Computed values

According to PBEsol+DMFT, Fe1 Li1 Mg1 O3 (C2) has a largest lasting moment of a d shell in the paramagnet of 4.703 μB and a largest instantaneous moment of a d shell of 4.730 μB.
At the DFT (PBEsol) level, ordered Ca₂Cu₄Si₀.₅Ge₀.₅As₃ (I-42m) shows a volume of 16.9 Å³/atom.
At the PBEsol+DMFT level, Mn3TeO8 (C2/m) (remark: not the ground state) shows a largest lasting moment of a d shell in the paramagnet of 3.852 μB and a largest instantaneous moment of a d shell of 3.942 μB.
At the DFT (r2SCAN) level, Ge on the Sb site (GeSb) in Mg1 P2 Pt7 Sb2 (C2/m) (1 in every 8 substituted) shows a substitution energy of 0.58 eV.
According to HISS, a (110)-oriented film of Al1 Ir2 Zn1 (ca. 13 Å thick) has a computed band gap of 0.00 eV.
According to r2SCAN+rVV10, Pb on the Sn site (PbSn) (next to 6 S) in Nb1 S3 Se1 Sn1 (P3m1) (1 in every 6 substituted) has a substitution energy of 1.49 eV.
According to DFT (r2SCAN), the (10-10) surface of Zr2N (P-3m1) (14.1 Å film) has a mean distance to the nearest neighbour of 2.240 Å, a distance between the film's outermost nuclei of 12.83 Å and a shortest distance between two atoms of 2.128 Å.
According to PET-OMat-S (machine-learned potential), the (10-10) surface of BaSrTe2 (R-3m) (8.3 Å film) has a surface energy of 0.62 J/m2.
According to hybrid DFT (HSE06), the (010) surface of Ag3BiTe4 (Pmn21) (15.5 Å film) has a density of states within about 0.2 eV of the Fermi level of 0.388 states/eV per atom.
At the hybrid DFT (HSE06) level, a neutral Al interstitial in Ga7AlN6P2 (P3m1) (48-atom cell, from the pure elements) (remark: doubtful: it includes the strain energy of another functional's geometry) shows a defect formation energy of 0.99 eV.
According to rev-vdW-DF2, Hf3 Mg1 N4 (Pm-3m) has a density of states within about 0.4 eV of the Fermi level of 0.174 states/eV per atom.
At the rVV10 level, ordered PdSe₀.₅Te₁.₂₅S₀.₂₅ (P1) shows a mean distance from Te to its nearest neighbour of 2.677 Å.
At the MACE-MPA-0 (machine-learned potential) level, Ag3 Al2 Ga6 In1 La3 (F222) shows a volume of 21.3 Å³/atom.
According to DFT (r2SCAN), Ga on the Au site (GaAu) in Au1 H3 Ti3 (Pm-3n) (1 in every 4 substituted) has a substitution energy of 0.18 eV.
According to PBEsol+D3(BJ), Au2 Ba4 Cu1 (C2/m) (remark: doubtful: it includes the strain energy of another functional's geometry) has an energy of formation of -0.25 eV/atom.
At the DFT (PBEsol) level, the Ge1 Hf2(100) surface (I4/mcm) (6.5 Å thin film) shows a surface energy of 2.62 J/m2.
At the DFT (r2SCAN) level, Ag5 Se4 (I4/m) (remark: doubtful: it includes the strain energy of another functional's geometry) shows an energy of formation of -0.02 eV/atom.
According to DFT (r2SCAN), Hg on the Ga site (HgGa) in ordered In₀.₂₅Ga₀.₅Al₀.₂₅P (P-42m) (1 in every 8 substituted) has a computed widest gap near the Fermi level of 1.598 eV and a computed gap between filled and empty levels of 0.000 eV.
At the BEEF-vdW level, Nb on the Ta site (Nb_Ta) (site 3 of 3) in C7 Ta6 V1 (R-3m) (16.7% Nb doping) shows a density of states within about 0.4 eV of the Fermi level of 0.377 states/eV per atom.
According to hybrid DFT (HSE06), Mg3BePo4 (P-43m) has a bulk modulus of 36 GPa.
According to DFT (r2SCAN), Nb5Se4 (I4/m) has a density of states within about 0.4 eV of the Fermi level of 0.517 states/eV per atom.
At the DFT (r2SCAN) level, Si on the Ge site (SiGe) in Al3 Ge2 Sc3 Zn1 (P31m) (1 in every 6 substituted) shows a lattice constant a of 6.790 Å, a lattice constant c of 3.941 Å, a mean distance from the doped site to its 9 nearest neighbours of 2.758 Å and a change in volume per atom of -0.410 %.
According to r2SCAN+D3(BJ), Mo1 S4 Ta1 (Pmma) has a lattice constant a of 12.20 Å, a lattice constant b of 3.258 Å, a lattice constant c of 5.648 Å, a density of 5.992 g/cm³, a mean distance to the nearest neighbour of 2.422 Å and a mean distance from Mo to its 6 nearest neighbours of 2.419 Å.
According to DFT (PBEsol), Ca1 F1 N1 Sr1 (R3m) has an energy of formation of -2.00 eV/atom.
According to DFT (r2SCAN), MnCo2Zn (Fm-3m) has a net moment of 1.48 μB/atom.
At the DFT (PBEsol) level, the ordered CdSn₀.₅Si₀.₅P₂(100) surface (I-4) (11.5 Å thin film) shows an electron affinity of 4.18 eV.
According to SOGGA, Bi on the Sn site (BiSn) (next to 3 Cu and 3 Ni) in Au1 Cu1 Ni2 Sn4 (P-3m1) (1 in every 16 substituted) (remark: doubtful: it includes the strain energy of another functional's geometry) has a substitution energy of 0.50 eV.
At the DFT (r2SCAN) level, BaPtNiAl5 (Imm2) shows an energy of formation of -0.67 eV/atom.
At the PET-OMat-S (machine-learned potential) level, Ge3 Ir1 Mn2 Sc3 (Amm2) shows an energy of formation of -0.70 eV/atom.
According to r2SCAN+SOC, vanadium on the Nb site in Ge2 Nb1 (P3₂12) (1 in every 9 substituted) (remark: doubtful: it includes the strain energy of another functional's geometry) has a substitution energy of 0.75 eV.
At the DFT (PBEsol) level, a neutral Ni vacancy defect (VNi) in Ni2 Te1 Y5 (Fmmm) (32-atom supercell) (remark: doubtful: it relaxed to a cell whose proportions differ from the given one's by over 8%) shows a density of states within about 0.4 eV of the Fermi level of 1.050 states/eV per atom.
According to hybrid DFT (HSE06), Au1 Fe2 Pd6 (Fmmm) has a net moment of 0.94 μB/atom.